Formula, Case, Functional, Remark, Initial-state O 1s core-level binding energy shift relative to the O average in the defect-free film [eV], "ΔE_B(O 1s, initial state) with respect to the same site in the defect-free cell [eV]"
a-InGaZnO₄, "O atom (bonded to 1 In, 1 Ga and 1 Zn; 2.88 Å from the defect) at interstitial H (charge -1; as H on metal; nearest metals Ga at 1.6 Å, Zn at 1.8 Å, Ga at 2.9 Å, In at 3.0 Å and Ga at 3.2 Å)", DFT-r2SCAN, "not checked against measurements; a learned potential made the glass; usually not the lowest form at this charge; without the cell's charged background, about 0.2 eV higher per unit of positive charge; with the core hole its sign may differ", -0.14, 0.06